DFT results

## 2H-MoS2 (P63/mmc) with Sb on 1% of the S sites (3.7×10²⁰ cm⁻³), bulk layered crystal, periodic array of neutral dopants, at the undoped r2SCAN+rVV10 lattice, no spin-orbit coupling
TASK on r2SCAN+rVV10 geometries results
remark: not checked against measurements
Fermi level depth below the valence band maximum (undoped host, rigid-band approximation, same hole concentration): 0.252 eV
rigid-band density of states at the Fermi level of the undoped host at the same hole concentration: 2.2e+21 per eV per cm³